First-principles data

- Pca2₁ HfO2 with Sc on 6.25% and V on 6.25% of the cation sites, σ = 0, Hf28Sc2V2O64 SQS (one configuration), monodomain, direction 1 = longest axis, direction 3 = +P defined from the fluorite structure: r²SCAN+rVV10 (remark: not checked against measurements) piezoelectric constant d33,f of a clamped film (along c) -6.80 pm/V